Calculations on CuWMoO7 (copper tungsten molybdenum oxide) (#5) with DFT (r2SCAN) yield an atomic volume of 13.2 Å3/atom.
Calculations on Cs3InSb2 (P-1) with r²SCAN+rVV10 yield an atomic volume of 43.8 Å3/atom.
With DFT (r2SCAN), we obtain for SrCaN (strontium calcium nitride) (#160) an incompressibility of 31 GPa.
With hybrid DFT (HSE06), we obtain for ScAlO3 (scandium aluminum oxide) (#187) a calculated band gap Eg of 5.61 eV.
With hybrid DFT (HSE06), we obtain for Al4SnGeSb4 (R3m) a calculated band gap Eg of 0.96 eV.
With PBE0, we obtain for RbReO4 (rubidium rhenium oxide) (#216) a calculated band gap Eg of 6.86 eV.
With r²SCAN+rVV10, we obtain for PbYMn2Te8 (lead yttrium manganese telluride) (#51) a maximum local magnetic moment of 4.20 Bohr magnetons, a Js of 0.00 T, an abs((N_↑ − N_↓)/(N_↑ + N_↓)) at EF of 0.00 % and an E(lowest non-FM order) − E(FM) of -366 meV per magnetic atom.
With DFT (r2SCAN), we obtain for Y2ScN3 (P-3m1) a ΔEf of -1.98 eV per atom.
Calculations on CaZnGaSi5As2 (P-3m1) (temperature: 300, mass of: Ca, mass: 173.1) with Boltzmann equation in r²SCAN, with Ca's mass set to 173.1 yield a directionally averaged κL at 300 K from the r2SCAN phonon BTE with one element's mass altered of 10.80 W m-1 K-1, a lattice thermal conductivity along the most conductive direction at 300 K (BTE, r2SCAN, atomic mass of one element changed) of 15.13 W m-1 K-1, a smallest principal component of the lattice thermal conductivity tensor at 300 K from the Boltzmann transport equation with r²SCAN and a modified mass for one element of 2.16 W m-1 K-1, a lattice thermal conductivity anisotropy κ_max/κ_min at 300 K with one element's mass changed (BTE, r2SCAN) of 7.01, a direction-averaged κL at 300 K without isotope scattering (r2SCAN phonon BTE, modified atomic mass for one element) of 11.57 W m-1 K-1 and a r²SCAN BTE mode-averaged phonon linewidth normalized by frequency at 300 K with mass substitution on one element of 0.93 %.
Calculations on Ru4Os5Ga3Al3Si9 (#2) with DFT (r2SCAN) yield a shear modulus G of 120 GPa and an elastic modulus (E) of 303 GPa.
Calculations on CrHfSbO6 (#163) with r²SCAN+U yield an atomic volume of 11.3 Å3/atom.
With r²SCAN, for the best-conducting or the mean polarisation, we obtain for Ca11Bi2O11 (C2/m) a first plasmon energy Ep (best-conducting or mean polarisation) of 2.52 eV.
Calculations on PbGe2Te4 (#166) with DFT (r2SCAN) yield a net transport spin polarization along the majority-spin direction of 0.00 %, a ħω_p (minimum over directions) of 4.31 eV, a largest plasma energy ħω_p along any direction of 4.42 eV, a ρλ figure of merit of 16.0 10⁻¹⁶ Ω m², a resistivity × electron MFP, best axis of 15.2 10⁻¹⁶ Ω m² and a resistivity–mean free path product along the least favorable axis of 16.4 10⁻¹⁶ Ω m².
With DFT (r2SCAN), we obtain for a (110)-oriented surface of Ca6Sn2NCl (#225) a surface energy γ of 0.81 J m⁻².
Calculations on TiTaN2 (titanium tantalum nitride) (#194) with r²SCAN, from the optical spectrum yield a Drude plasma frequency of 4.36 eV.
With DFT (r2SCAN), we obtain for YTa2NbO6 (yttrium tantalum niobium oxide) (#63) (temperature: 300) a c-axis phonon thermal conductivity κph at T = 300 K (Boltzmann transport equation, r²SCAN meta-GGA) of 9.36 W m-1 K-1.
With DFT (r2SCAN), we obtain for Mg7Ga3Sb3S7 (#25) a ρ_calc of 3.27 g/cm3 and a cohesive energy of the solid of 3.60 eV per atom.
Calculations on BaAu2S2 (barium gold sulfide) (#141) with r²SCAN+rVV10 yield a ΔEf of -1.07 eV per atom.
Calculations on HgGaAlGeAs4 (#16) with DFT (r2SCAN) yield a ΔEf of -0.22 eV per atom.
With r²SCANh, we obtain for SrZn(CN2)2 (Ccce) a static dielectric constant κ of 10.5.
Calculations on YSc2P2S (#71) with DFT-PBEsol yield an incompressibility of 100 GPa.
With DFT (r2SCAN), we obtain for a (100)-oriented surface of Mg-In compound MgIn (#123) a vacuum work function of 3.92 eV.
With hybrid DFT (HSE06), we obtain for Ba2GeSb4S10 (#135) a HSE06 Fermi surface complexity factor for electrons of 1, a HSE06 electron effective mass along the lightest direction of 0.38 m_e, a HSE06 electron effective mass along the heaviest direction of 0.64 m_e, a minimum same-k energy spacing from the lowest conduction band to the next near the conduction band minimum in HSE06 of 0.33 eV, an assured Fermi surface complexity factor for electrons from HSE06 of 1 and an assured conduction-band density of states effective mass at the HSE06 level of 0.43 m_e.
With r²SCAN+rVV10, we obtain for SnSbSe (#156) a net magnetic moment μ of 0.00 μB/atom.